r2SCAN with independent particles and HSE06's gap, where absorption reaches 1 per μm gives Ta2AlGaNa4O10 (Pmc21) (gap: HSE06, wavelength: 1550, thickness: 500) (remark: 0.57 eV above the gap) a photon energy at which absorption reaches 1 per μm of 4.59 eV.
HSE06 hybrid DFT predicts that In4TeSe2 (Pnnm) has a calculated band gap of 0.55 eV.
Boltzmann equation in the hybrid HSE06 gives Sr3HgHf2Zr2O12 (P1) (temperature: 300) a mean lattice thermal conductivity at 300 K by the Boltzmann equation in HSE06 of 2.02 W/(m K), a lattice thermal conductivity in its worst direction at 300 K by the Boltzmann equation in HSE06 of 1.94 W/(m K), a ratio of the best direction's lattice thermal conductivity to the worst's at 300 K by the Boltzmann equation in HSE06 of 1.09, a mean width of the phonons, as a share of their frequency, in HSE06 at 300 K of 3.3 % and a share of the lattice thermal conductivity that is tunnelling between modes at 300 K by the Boltzmann equation in HSE06 of 26.70 %.
r2SCAN meta-GGA gives a (100) slab of rock-salt CeS a work function of 2.17 eV. Experiment gives CeS (phase not stated) a work function of 3.95 eV (1700 K, thermionic emission).
r2SCAN meta-GGA gives AlLa2I3 (P-3m1) a volume of 38.6 Å³/atom.
r2SCAN meta-GGA predicts that a (101) slab of SnPt2O6 (P2/m) has a surface energy of 0.42 J/m2.
r2SCAN meta-GGA gives PaFeSb (F-43m) a net moment of 0.00 μB/atom.
HSE06 hybrid DFT gives BiLiSe2 (R-3m) a least vertical distance from the electrons' band to the next, near its edge, in HSE06, up to 5 eV of 1.69 eV.
BSE on r2SCAN predicts that NF7C (Pc) has a linear dichroism of the N K edge of 13.73 Mb and a depth of the N K edge's first peak under the conduction band by the Bethe-Salpeter equation of 9.3 eV.
r2SCAN meta-GGA gives AlP (P42/mnm) a density of 2.24 g/cm³, an energy above competing phases of 72 meV/atom and a cohesive energy of 4.16 eV/atom. In the lab, AlP (zincblende, F-43m) shows a density of 2.42 g/cm³ (298 K) and a cohesive energy of 4.29 eV per atom.
r2SCAN meta-GGA gives IrBaLi2 (Cmcm) a root-mean-square Fermi velocity of 5.21 10⁵ m/s, a plasma frequency along a of 2.86 eV, a plasma frequency along b of 2.21 eV and a plasma frequency along c of 4.84 eV.
r2SCAN meta-GGA gives wurtzite BeTe (P63mc) a density of 4.99 g/cm³ and an energy above competing phases of 6 meV/atom. In the lab, BeTe (F-43m) shows a density of 5.09 g/cm³.
DD-r2SCANH gives Co2BeO4 (Imma) a calculated band gap of 2.01 eV.
HSE06 hybrid DFT gives InLi3P2 (I-42d) a net moment of 0.00 μB/atom.
r2SCAN+rVV10 predicts that InGeSe3 (P-31m) has a bulk modulus of 32 GPa.
HSE06 hybrid DFT gives TiGeO4 (Cmmm) a calculated band gap of 2.90 eV.
r2SCAN+rVV10 predicts that Bi2Ge3Te6 (Cm) has a calculated least direct gap of 0.82 eV. Measurements on Bi2Ge3Te6 (R-3m) find a band gap of 0.24 eV (0 K).
r2SCAN meta-GGA gives a (104) slab of AlRu4Si3 (P4/mmm) a surface energy of 2.09 J/m2.
r2SCAN meta-GGA gives ReWB8 (P-6m2) a bulk modulus of 314 GPa.
r2SCAN meta-GGA predicts that TiHf5N5 (C2/m) has a shear modulus of 139 GPa and a Young's modulus of 351 GPa.
HSE06+D3 predicts that AuCdCuSiTe4 (Pc) has an energy of formation of -0.16 eV/atom.
r2SCAN meta-GGA gives the (11-23) surface of ScTi2B6 (R-3m) a surface energy of 3.02 J/m2.
r2SCAN meta-GGA gives TlBi (P21/m) a phonon-limited resistivity at 300 K along the best direction in r2SCAN of 43.60 μΩ cm, a ratio of the highest to the lowest resistivity by direction in r2SCAN of 2.74, a phonon-limited resistivity at 77 K by Ziman's formula in r2SCAN of 17.90 μΩ cm, a rise of the phonon-limited resistivity with temperature at 300 K in r2SCAN of 0.335 % per K, a Drude lifetime of the electrons at 300 K in r2SCAN of 2.6 fs and a plasma energy in r2SCAN of 5.05 eV.
r2SCAN meta-GGA predicts that Pd6Ca2B (Fm-3m) has an energy of formation of -0.70 eV/atom.